Simulation summary

Crystal	Case	Theory	Remark	Saddle-point energy relative to the isolated reactants [eV]	Reaction barrier from the adsorbed state [eV]	Reaction energy from the separated reactants to the adsorbed products [eV]	Reaction energy between isolated reactants and isolated products [eV]
a-HfO<sub>2</sub> with a surface OH coverage of 6.7 per nm²	reaction O-[C3H9Si]* + HfCpCl3 → O-Hf(C5H5)Cl2* + [C3H9Si]Cl (HfCpCl3 = trichloro(cyclopentadienyl)hafnium) at a full inhibitor layer of (dimethylamino)trimethylsilane (bound by SiMe3(NMe2) + H* → SiC3H9* + C2H7N; 2.5 per nm²), 1.19 nm² cell	HSE06-D3(BJ)//r2SCAN+rVV10	not checked against measurements; one patch of a glass that a learned potential made	1.53	2.47	-0.66	0.03